Simulation summary

| Compound | Case | Method | Remark | Vertical emission energy for recombination of a conduction band electron with the defect in charge state +2 [eV] | Vertical optical ionization energy, electron to the conduction band, initial charge state +1 [eV] |
|---|---|---|---|---|---|
| monoclinic zirconia | Ir-for-Zr substitution, μ_tot(q = +2) = 3 μB, μ_tot(q = +1) = 2 μB | HISS | the spin is unsure; such values missed their lab check | 3.85 | 5.69 |